{"compound": "Ga3AlAsBi3", "space_group": "Pmm2, No. 25", "method": "vdW-DF3-opt1", "DOS within ~0.2 eV of EF [states/eV per atom]": 0.072}
{"compound": "intermetallic Ru2CoPt4Cu", "space_group": "P4/mmm, No. 123", "method": "rVV10", "DOS within ~0.2 eV of EF [states/eV per atom]": 1.139, "DOS spin polarization near EF [%]": -15.42, "shear modulus (VRH average) [GPa]": 93.64, "Young's modulus (Voigt–Reuss–Hill average) [GPa]": 245.6, "single-crystal elastic constant C11 [GPa]": 298.9, "single-crystal elastic constant C12 [GPa]": 185.4}
{"compound": "MnBr2Cl", "space_group": "Ama2, No. 40", "method": "DFT-LDA", "net spin moment [μB per atom]": 0.8}
{"compound": "HfTiZr4In4", "space_group": "P4/m", "method": "r²SCAN", "DOS spin polarization near EF [%]": -11.90}
{"compound": "intermetallic Ag3AuZn", "space_group": "C2/c, No. 15", "method": "HSE", "DOS within ~0.2 eV of EF [states/eV per atom]": 0.253}
{"compound": "Ni2Cu5", "space_group": "R-3m", "method": "PET-OMat-S (machine-learned potential)", "lowest Γ-point phonon frequency excluding acoustic modes (imaginary reported as negative) [1/cm]": 51.06}
{"compound": "hafnium selenide (HfSe2)", "space_group": "R-3m, No. 166", "method": "HSE06+D3", "average volume per atom [Å³ per atom]": 26}
{"compound": "intermetallic RhCo4NiGa2", "space_group": "R-3m, No. 166", "method": "r²SCAN", "average volume per atom [Å³ per atom]": 12}
{"compound": "BeMn3Te4", "space_group": "P-4m2", "system": "+1.5% uniaxial strain along [110]", "method": "r²SCAN", "average volume per atom [Å³ per atom]": 29}
{"compound": "sodium copper lanthanum arsenide (NaCu2LaAs2)", "space_group": "P-3m1, No. 164", "method": "HSE", "DOS within ~0.2 eV of EF [states/eV per atom]": 0.045}
{"compound": "InGaPSb", "space_group": "R3m", "system": "-1.5% uniaxial strain along [11-20]", "method": "r²SCAN", "E_strained − E_unstrained [meV/atom]": 1.581, "uniaxial normal stress (compression negative) [GPa]": -1.208}
{"compound": "intermetallic CoNi3Ag4", "space_group": "R3m, No. 160", "method": "GGA-PBEsol", "E_form [eV/atom]": 0.3}
{"compound": "titanium thallium bromide (TiTlBr6)", "space_group": "R-3, No. 148", "method": "DFT-LDA", "DOS within ~0.2 eV of EF [states/eV per atom]": 0.478}
{"compound": "intermetallic TiNi6Ga", "space_group": "P4/mmm, No. 123", "system": "[100]–[001] shear strain: +3.6%", "method": "r²SCAN", "DOS within ~0.2 eV of EF [states/eV per atom]": 0.759, "E_strained − E_unstrained [meV/atom]": 6.285, "shear component of the stress tensor [GPa]": 4.993}
{"compound": "manganese iron silicide (MnFe2Si)", "space_group": "P4/mmm, No. 123", "system": "FM configuration", "method": "GGA-PBEsol", "cell length a [Å]": 3.863, "unit-cell parameter c [Å]": 2.826, "volumetric mass density [g cm⁻³]": 7.668, "mean distance to the closest neighbouring atom [Å]": 2.393}
{"compound": "Sr2BiAsO2Te3", "space_group": "Cm, No. 8", "method": "HSE", "volumetric mass density [g cm⁻³]": 5.905, "mean distance to the closest neighbouring atom [Å]": 2.413, "cell length a [Å]": 14.25, "cell parameter along the b axis [Å]": 4.189, "unit-cell parameter c [Å]": 9.749, "lattice parameter β (conventional cell) [degrees]": 122.4}
{"compound": "Ag5CoAl4", "space_group": "P4/mmm", "system": "on the lattice of Ir5CoAl4", "method": "BEEF-vdW", "theoretical band gap Eg [eV]": 0.0}
{"compound": "intermetallic Ti3Co5", "space_group": "Cmmm, No. 65", "method": "GGA-PBEsol", "average volume per atom [Å³ per atom]": 12}
{"compound": "vanadium molybdenum germanide (V2MoGe2)", "space_group": "P4/mbm, No. 127", "method": "r²SCAN", "single-crystal elastic constant C33 [GPa]": 260.3, "single-crystal elastic constant C44 [GPa]": 115.9, "polycrystalline Poisson's ratio ν (Hill average)": 0.286, "aggregate compressional wave velocity VP [km/s]": 6.348, "shear sound speed (polycrystalline) [km/s]": 3.472, "Debye temperature derived from elastic moduli [K]": 474.3}
{"compound": "ordered In0.75Ga0.25As0.5Sb0.5", "space_group": "Fmm2, No. 42", "system": "biaxially strained by -1.5% in the (001) plane", "method": "DFT-LDA", "theoretical band gap Eg [eV]": 0.0}
{"compound": "Co3AsO8", "space_group": "R-3m, No. 166", "method": "GGA-PBEsol", "E_form [eV/atom]": -1.1}
{"compound": "scandium manganese germanide (ScMnGe)", "space_group": "Pnma, No. 62", "method": "PET-OMat-S (machine-learned potential)", "average volume per atom [Å³ per atom]": 17}
{"compound": "Ga4P3Sb", "space_group": "I-42m", "method": "DFT-LDA", "average volume per atom [Å³ per atom]": 22}
{"compound": "ZnAl2O4 spinel", "space_group": "Fd-3m", "system": "+4.5% shear strain between [001] and [110]", "method": "GGA-PBEsol", "directionally averaged hole effective mass (harmonic mean) [mₑ]": 0.871, "E_strained − E_unstrained [meV/atom]": 8.360, "shear component of the stress tensor [GPa]": 6.276}
{"compound": "copper titanium nitride (Cu2TiN2)", "space_group": "P-3m1, No. 164", "method": "GAM", "DOS within ~0.2 eV of EF [states/eV per atom]": 0.202, "shear modulus (VRH average) [GPa]": 54.01, "Young's modulus (Voigt–Reuss–Hill average) [GPa]": 143.2, "single-crystal elastic constant C11 [GPa]": 292.1, "single-crystal elastic constant C12 [GPa]": 87.31, "single-crystal elastic constant C13 [GPa]": 84.77}
{"compound": "hafnium niobium nitride (Hf3Nb2N5)", "space_group": "C2/m, No. 12", "method": "rev-vdW-DF2", "DOS within ~0.2 eV of EF [states/eV per atom]": 0.300}
{"compound": "LaFeCN", "space_group": "P4/nmm, No. 129", "system": "under 5 GPa", "method": "PBEsol+DMFT", "largest persistent d-electron local moment in the paramagnet [μB]": 0.231, "max. instantaneous d moment [μB]": 1.745, "mass enhancement m*/m": 1.394}
{"compound": "tantalum niobium chromium carbide (Ta3Nb2CrC6)", "space_group": "P3m1, No. 156", "system": "[1-100] axis strained uniaxially by -3%", "method": "GGA-PBEsol", "net spin moment [μB per atom]": 0.1}
{"compound": "ordered Sn0.5Ge0.5Se0.25Te0.75", "space_group": "Cm, No. 8", "method": "r²SCAN", "shortest center-to-vertex distance in the Sn coordination polyhedron [Å]": 2.854, "longest Sn–neighbour distance in the first coordination sphere [Å]": 3.347}
{"compound": "titanium vanadium nitride (TiVN2)", "space_group": "R-3m, No. 166", "system": "under uniaxial strain of +2.4% in the [11-20] direction, other dimensions fixed", "method": "PET-OMAD-S (machine-learned potential)", "E_strained − E_unstrained [meV/atom]": 7.006, "uniaxial normal stress (compression negative) [GPa]": 10.48}
{"compound": "yttrium rhodium gallium germanide (YRh2GaGe)", "space_group": "P4/nmm, No. 129", "method": "MACE-MPA-0 (machine-learned potential)", "bulk elastic modulus [GPa]": 118}
{"compound": "Pr2Fe2O3Se2", "space_group": "I4/mmm", "system": "+1.5% biaxial strain in the (001) plane", "method": "GGA-PBEsol", "average volume per atom [Å³ per atom]": 16}